{"formula": "zinc-blende InP", "sg": "F-43m", "case": "Al migration by the vacancy mechanism, path: the lowest for long-range travel, on In's site, paired with a vacancy of In, charge -3", "xc": "r2SCAN meta-GGA", "remark": "this method missed its lab check", "migration barrier at a hydrostatic volumetric strain of -1.5% [eV]": 2.143, "migration barrier at a hydrostatic volumetric strain of +1.5% [eV]": 2.186, "lowest migration barrier over all orientations under -2% biaxial strain in the (001) plane [eV]": 1.939, "lowest migration barrier over all orientations under +2% biaxial strain in the (001) plane [eV]": 2.054, "diffusion barrier for the most favourable orientation under uniaxial [110] loading, strain -1% [eV]": 2.099, "diffusion barrier for the most favourable orientation under uniaxial [110] loading, strain +1% [eV]": 2.150}
{"formula": "alpha-tungsten", "case": "diffusion of the Co(W)-Vac(W) complex, path: the lowest for long-range travel", "xc": "GGA-PBEsol", "remark": "this method missed its lab check", "migration barrier at a hydrostatic volumetric strain of -1.5% [eV]": 1.558, "migration barrier at a hydrostatic volumetric strain of +1.5% [eV]": 1.576, "lowest migration barrier over all orientations under -2% biaxial strain in the (110) plane [eV]": 1.421, "lowest migration barrier over all orientations under +2% biaxial strain in the (110) plane [eV]": 1.464, "diffusion barrier for the most favourable orientation under uniaxial [100] loading, strain -1% [eV]": 1.553, "diffusion barrier for the most favourable orientation under uniaxial [100] loading, strain +1% [eV]": 1.557}
{"formula": "molybdenum", "sg": "Im-3m, no. 229", "case": "diffusion of the Pd(Mo)-Vac(Mo) complex, path: the lowest for long-range travel", "xc": "GGA-PBEsol", "remark": "this method missed its lab check", "migration barrier at a hydrostatic volumetric strain of -1.5% [eV]": 1.294, "migration barrier at a hydrostatic volumetric strain of +1.5% [eV]": 1.285, "lowest migration barrier over all orientations under -2% biaxial strain in the (110) plane [eV]": 1.170, "lowest migration barrier over all orientations under +2% biaxial strain in the (110) plane [eV]": 1.156, "diffusion barrier for the most favourable orientation under uniaxial [100] loading, strain -1% [eV]": 1.284, "diffusion barrier for the most favourable orientation under uniaxial [100] loading, strain +1% [eV]": 1.282}
{"formula": "α-gallium nitride", "case": "migration of the B interstitial, path: the lowest for long-range travel within one plane, charge +1", "xc": "r2SCAN meta-GGA", "remark": "a rival form or path lies close; not checked against measurements", "migration barrier at a hydrostatic volumetric strain of -1.5% [eV]": 1.317, "migration barrier at a hydrostatic volumetric strain of +1.5% [eV]": 1.499, "migration barrier E_m (ε_biaxial = -2%, (001) plane) [eV]": 0.814, "migration barrier E_m (ε_biaxial = +2%, (001) plane) [eV]": 1.895, "diffusion barrier for the most favourable orientation under uniaxial [100] loading, strain -1% [eV]": 1.291, "diffusion barrier for the most favourable orientation under uniaxial [100] loading, strain +1% [eV]": 1.498}
{"formula": "wurtzite aluminum nitride", "case": "diffusion of the Zr(Al)-Vac(Al) complex, path: the lowest for long-range travel, charge -2", "xc": "r2SCAN meta-GGA", "remark": "a rival form or path lies close; not checked against measurements", "migration barrier at a hydrostatic volumetric strain of -1.5% [eV]": 3.077, "migration barrier at a hydrostatic volumetric strain of +1.5% [eV]": 2.969, "migration barrier E_m (ε_biaxial = -2%, (001) plane) [eV]": 2.744, "migration barrier E_m (ε_biaxial = +2%, (001) plane) [eV]": 3.121, "diffusion barrier for the most favourable orientation under uniaxial [100] loading, strain -1% [eV]": 2.987, "diffusion barrier for the most favourable orientation under uniaxial [100] loading, strain +1% [eV]": 3.058}
{"formula": "hexagonal La2O3", "sg": "P-3m1", "case": "C migration by the interstitial mechanism, path: the lowest for long-range travel within one plane, charge -2", "xc": "r2SCAN meta-GGA", "remark": "a rival form or path lies close; not checked against measurements", "migration barrier at a hydrostatic volumetric strain of -1.5% [eV]": 2.001, "migration barrier at a hydrostatic volumetric strain of +1.5% [eV]": 1.898, "migration barrier E_m (ε_biaxial = -2%, (001) plane) [eV]": 1.651, "migration barrier E_m (ε_biaxial = +2%, (001) plane) [eV]": 2.181, "diffusion barrier for the most favourable orientation under uniaxial [100] loading, strain -1% [eV]": 1.904, "diffusion barrier for the most favourable orientation under uniaxial [100] loading, strain +1% [eV]": 1.906}
{"formula": "4H-SiC", "sg": "P63mc", "case": "Au migration by the interstitial mechanism, path: the lowest for long-range travel within one plane, charge +1", "xc": "r2SCAN meta-GGA", "remark": "a rival form or path lies close; not checked against measurements", "migration barrier at a hydrostatic volumetric strain of -1.5% [eV]": 1.057, "migration barrier at a hydrostatic volumetric strain of +1.5% [eV]": 0.946, "migration barrier E_m (ε_biaxial = -2%, (001) plane) [eV]": 1.491, "migration barrier E_m (ε_biaxial = +2%, (001) plane) [eV]": 0.892, "diffusion barrier for the most favourable orientation under uniaxial [100] loading, strain -1% [eV]": 1.020, "diffusion barrier for the most favourable orientation under uniaxial [100] loading, strain +1% [eV]": 0.937}
{"formula": "zinc-blende GeSi", "case": "migration of the Br interstitial, an ordered alloy, path: the lowest for long-range travel, charge -1", "xc": "r2SCAN meta-GGA", "remark": "a rival form or path lies close; not checked against measurements", "migration barrier at a hydrostatic volumetric strain of -1.5% [eV]": 1.369, "migration barrier at a hydrostatic volumetric strain of +1.5% [eV]": 1.337, "lowest migration barrier over all orientations under -2% biaxial strain in the (001) plane [eV]": 1.267, "diffusion barrier for the most favourable orientation under uniaxial [110] loading, strain -1% [eV]": 1.349, "diffusion barrier for the most favourable orientation under uniaxial [110] loading, strain +1% [eV]": 1.365}
{"formula": "beta-gallium oxide", "sg": "C2/m, no. 12", "case": "diffusion of the F(O)-Vac(O) complex, path: the lowest for long-range travel along one line, charge +1", "xc": "r2SCAN meta-GGA", "remark": "a rival form or path lies close; not checked against measurements", "migration barrier at a hydrostatic volumetric strain of -1.5% [eV]": 3.412, "migration barrier at a hydrostatic volumetric strain of +1.5% [eV]": 3.259, "migration barrier E_m (ε_biaxial = -2%, (001) plane) [eV]": 3.595, "migration barrier E_m (ε_biaxial = +2%, (001) plane) [eV]": 3.074, "migration energy at -1% strain under uniaxial stress along [100] [eV]": 3.235, "migration energy at +1% strain under uniaxial stress along [100] [eV]": 3.450}
{"formula": "α-alumina", "sg": "R-3c, no. 167", "case": "migration of the Ge interstitial, path: the lowest for long-range travel, charge +4", "xc": "r2SCAN meta-GGA", "remark": "a rival form or path lies close; not checked against measurements", "migration barrier at a hydrostatic volumetric strain of -1.5% [eV]": 3.749, "migration barrier at a hydrostatic volumetric strain of +1.5% [eV]": 3.401, "migration barrier E_m (ε_biaxial = +2%, (001) plane) [eV]": 3.449, "diffusion barrier for the most favourable orientation under uniaxial [100] loading, strain -1% [eV]": 3.534, "diffusion barrier for the most favourable orientation under uniaxial [100] loading, strain +1% [eV]": 3.510}
{"formula": "C54 TiSi2", "sg": "Fddd", "case": "B migration by the vacancy mechanism, path: the lowest for long-range travel along one line, on Si's site, paired with a vacancy of Si", "xc": "GGA-PBEsol", "remark": "a rival form or path lies close; not checked against measurements", "migration barrier at a hydrostatic volumetric strain of -1.5% [eV]": 0.750, "migration barrier at a hydrostatic volumetric strain of +1.5% [eV]": 0.764, "migration barrier E_m (ε_biaxial = -2%, (001) plane) [eV]": 0.744, "migration barrier E_m (ε_biaxial = +2%, (001) plane) [eV]": 0.765, "migration energy at -1% strain under uniaxial stress along [100] [eV]": 0.777, "migration energy at +1% strain under uniaxial stress along [100] [eV]": 0.755}
{"formula": "HZO", "sg": "Pc, no. 7", "case": "migration of the Pd interstitial, an ordered alloy, path: the lowest for long-range travel along one line, charge +2", "xc": "r2SCAN meta-GGA", "remark": "a rival form or path lies close; not checked against measurements", "migration barrier at a hydrostatic volumetric strain of -1.5% [eV]": 2.135, "migration barrier at a hydrostatic volumetric strain of +1.5% [eV]": 1.920, "migration barrier E_m (ε_biaxial = -2%, (001) plane) [eV]": 2.197, "migration barrier E_m (ε_biaxial = +2%, (001) plane) [eV]": 1.942, "migration energy at -1% strain under uniaxial stress along [100] [eV]": 2.049, "migration energy at +1% strain under uniaxial stress along [100] [eV]": 2.007}